DFT-r2SCAN predicts that the (100) face of Sr2ZnPAs (Cmc2_1) (6.3 Å slab) has a conduction band minimum below the vacuum level of 3.07 eV.
HISS gives the (110) surface of Mg2C (Fm-3m) (11.5 Å film) a conduction band minimum below the vacuum level of 2.91 eV.
DFT-PBEsol predicts that the (001) face of monoclinic AlNbO4 (18.5 Å slab) has a conduction band minimum below the vacuum level of 3.65 eV.
DFT-HSE06 gives the (110) face of CaAg2TeSe4 (Imma) (5.7 Å slab) a conduction band minimum below the vacuum level of 4.12 eV.
DFT-HSE06 gives a neutral selenium monovacancy (V_Se) (site 2 of 2) in a sheet of Zr3S2Se4 (supercell of 27 atoms) a conduction band minimum below the vacuum level of 4.77 eV.
DFT-r2SCAN predicts that the (010) face of Sr3As2 (Immm) (11.9 Å slab) has a conduction band minimum below the vacuum level of 2.61 eV.
HISS gives the (010) face of CaCuBi (Pnma) (6.9 Å slab) a conduction band minimum below the vacuum level of 3.59 eV.
DFT-HSE06 gives the (010) face of Rb2Au2SeTe (Amm2) (3.5 Å slab) (remark: doubtful: the cells may differ in a second way, such as a distortion that only some of them made, so their differences needn't come from the stated change) a conduction band minimum below the vacuum level of 2.30 eV.
DFT (LDA) predicts that the (001) face of InGa2AlSe6 (C2/c) (9.8 Å slab) has a conduction band minimum below the vacuum level of 4.91 eV.
DFT-PBEsol gives the (100) surface of Na2CdGeO4 (I-4) (7.7 Å film) a conduction band minimum below the vacuum level of 4.43 eV.
DFT-PBEsol gives a 2D sheet of CoC4N2H4Cl2 (remark: doubtful) a conduction band minimum below the vacuum level of 4.05 eV.
DFT-PBEsol predicts that the (001) surface of BaSe3 (Cmcm) (14.6 Å film) has a conduction band minimum below the vacuum level of 3.93 eV.
DFT-HSE06 predicts that the (11-20) face of SnGe4S3Te2 (R3m) (4.0 Å slab) has a conduction band minimum below the vacuum level of 3.66 eV.
r2SCAN+rVV10 predicts that the (100) face of V2MoO6 (P4_2/mnm) (4.7 Å slab) has a conduction band minimum below the vacuum level of 5.42 eV.
DFT-PBEsol predicts that a (11-20)-oriented film of BaCdOS (slab thickness of about 8 Å, surface indexed in the ordered cell) has a conduction band minimum below the vacuum level of 2.52 eV.
PBEsol+D3 gives a 2D sheet of In2Ga2Se5Te (Cm) (1 layer thick) (remark: doubtful) a conduction band minimum below the vacuum level of 5.02 eV.
DFT-HSE06 gives the (010) face of AgGaSTe (Cc) (8.4 Å slab) a conduction band minimum below the vacuum level of 3.69 eV.
DFT (LDA) gives a 2D sheet of TiSn3S7Se (Pm) (2-layer-thick film) a conduction band minimum below the vacuum level of 6.16 eV.
mBEEF predicts that the (100) face of InAl2P2Sb (I-4m2) (6.2 Å slab) has a conduction band minimum below the vacuum level of 4.94 eV.
DFT-PBEsol predicts that the (010) surface of Zn2SeTe (Cm) (4.1 Å film) has a conduction band minimum below the vacuum level of 3.13 eV.
r2SCAN+D4 predicts that the (100) face of CaLa2ThN4 (I4/mmm) (5.1 Å slab) has a conduction band minimum below the vacuum level of 1.35 eV.
TASK predicts that the (110) face of B2PAs (I-42d) (11.5 Å slab) has a conduction band minimum below the vacuum level of 4.76 eV.
HISS gives the (001) face of Ca2SiO4 (C2/c) (8.9 Å slab) a conduction band minimum below the vacuum level of 1.93 eV.
PBEsol+D3(BJ) gives the (100) surface of AgPb2ClBr4 (C2/m) (17.8 Å film) a conduction band minimum below the vacuum level of 4.43 eV.